With PBEsol, we obtain for anatase-phase TiO$_{2}$ in which cerium replaces 4 of the titanium atoms in 8 formula units (stress-free P21 structure, one SQS configuration) (remark: not checked against measurements; the anatase cell is probably only metastable; the anatase cell is partly reconstructed) a theoretical energy band gap of 2.0 eV. With r2SCAN on HSE06 geometries, we obtain for F on O's site next to a vacancy of Ga in beta-Ga2O3 (C2/m) (charge -1, spin 1/2, on the Ga site with 4 O at a mean 1.84 Å and the O site with 3 Ga at a mean 1.91 Å, about Cs symmetry, nucleus: F with 2 Ga at 1.95 to 1.96 Å, part of the defect, 6.31 Å from the atom with the most spin) a ∫(ρ↑ − ρ↓) dV over the atom's Voronoi cell of 0.000 electrons. Calculations on the reaction Zr-O + NH3 → Zr-NH2 + H-O of one molecule with one Zr-O bond in ZrO$_{2}$ glass (single reaction site picked for a low TS: breaking bond 2.03 Å, first shell of attacked Zr 7 O, first shell of leaving O 3 Zr, angles to the bond at leaving atom 106° and 110°) with r2SCAN+rVV10 (remark: barely checked against measurements; a learned potential made the glass; other bonds change too; probably about 0.2 eV too low, to judge by coupled cluster on molecules; the search is unsure in glasses with a metal; includes the molecule's move from another atom, where it may react more easily; the attacked bond doesn't fully break) yield an E$_{TS}$ − E(lowest state of the molecule beside the bond) of 0.57 eV. Calculations on the etch step (*N)3SiF + HF(g) → (*N)2SiF2 + *NH (HF breaking the Si-N back bond) on amorphous Si3N4 with 4.3 F and 4.3 NH per nm² (at the Si that starts bonded to F at 1.58, N at 1.73, N at 1.77 and N at 1.80 Å, whose 1.80 Å bond breaks, 1.16 nm² cell) with HSE06-D3(BJ)//r2SCAN+rVV10 (remark: not checked against measurements; its edge-sharing tetrahedra may be unusually reactive; one patch of a glass that a learned potential made; one site of one small amorphous model; the surface is metastable, as it has a lower form) yield a ΔE (separated reactants → product) of -1.91 eV.